Simulation summary

1. beta-gallia (C2/m, No. 12), H at an interstitial site complexed with H at an interstitial site (H<sub>i</sub>–H<sub>i</sub>), ground-state structure at each charge state q: DFT-r2SCAN (remark: the pair may not be bound; not checked against measurements) (2+/0) defect level above the top of the valence band 2.93 eV, ∂(ε(+2/0) − E<sub>VBM</sub>)/∂P 4 meV/GPa, pressure coefficient of the energy separation from the (+2/0) level up to the CBM 41 meV/GPa